Simulation summary

[optB86b-vdW] trigonal Pb2CdSTe2 in P-3m1: calculated band gap = 0.29 eV
[vdW-DF-C09] FeRh2Al8, (001) thin film, roughly 11 angstroms thick, using the ordered phase's crystallographic axes (remark: not the ground state): calculated band gap = 0.00 eV